Crystal & Space group & System & Method & Remark & Result \\
\hline
monoclinic ZrTa$_{5}$C$_{6}$(100) surface & C2/m, monoclinic & d$_{slab}$ = 4.8 Å & DFT (r2SCAN) & - & density of states within about 0.2 eV of the Fermi level 0.589 states/eV per atom \\
Ge2SeS & - & sheet & hybrid DFT (HSE06) & doubtful: it includes the strain energy of another functional's geometry & energy of mixing from GeSe and GeS as such sheets -1.811 meV/atom \\
tetragonal Li$_{3}$PS$_{4}$ & I$\bar{4}$2m, tetragonal & P$_{S}^{×}$, vs. pure elements, 32 atoms/cell & SevenNet-l3i5 (machine-learned potential) & - & defect formation energy 1.9 eV \\
monoclinic Ti$_{3}$WSi$_{8}$ & Pm, monoclinic & Al$_{Si}$ (next to 4 Si and 4 Ti), 1 out of 32 & DFT-PBE & - & substitution energy -0.2 eV \\
NiAs-type CrTe(10$\bar{1}$0) surface & - & d$_{slab}$ = 10.7 Å & DFT-PBE & - & net moment 2.0 μB/atom \\
rhombohedral ordered In$_{0.5}$Al$_{1.5}$O$_{3}$ & R3, rhombohedral & - & DFT-PBEsol & - & energy of formation -2.7 eV/atom \\
CsCl-type MgRh(110) surface & Pm$\bar{3}$m, cubic & d$_{slab}$ = 11.0 Å & DFT-PBE & - & surface energy 1.5 J/m2 \\
rock-salt CaTe & Fm-3m & (001) surface, 15.7 Å film & DFT-PBEsol & - & ionization energy 4.6 eV \\
Si(001) surface & - & H-passivated thin film, t = 10.9 Å & DFT-PBE & - & electron affinity 3.8 eV \\
trigonal ordered Mg$_{0.5}$Zn$_{0.5}$Se(11$\bar{2}$0) surface & P3m1, trigonal & d$_{slab}$ = 8.2 Å & DFT-PBEsol & - & ionization energy 6.1 eV \\
WN2 & Fd-3m & Ge substituting for N, 1 in 16 & DFT-PBE & doubtful & net spin moment of the cell 0.245 μB; largest spin moment on one atom 0.066 μB \\
Mg2SnO4 & Pbam & (100) surface, 5.2 Å film & DFT-PBE & - & calculated band gap 2.0 eV \\